First-principles data

AgCuBa₂Sb₂ [#187] | r²SCAN+rVV10 | m_h* (ab plane) 0.13 m_0 | hole effective mass along the c axis 0.67 m_0
RhSc₄Sb [#11] | r²SCAN | total spin mag. moment incl. SO coupling 1.85 μB per formula unit
Ca₄H₅Si₃B₅O₂₀ [#1] | r²SCAN with spin–orbit coupling | E_g (r2SCAN+SOC) 6.30 eV
Tl2H2S [C2/m] | r²SCAN+rVV10 | mean net atomic charge of Tl from Bader analysis 0.51 e | mean net atomic charge of H from Bader analysis -0.01 e | mean net atomic charge of S from Bader analysis -0.99 e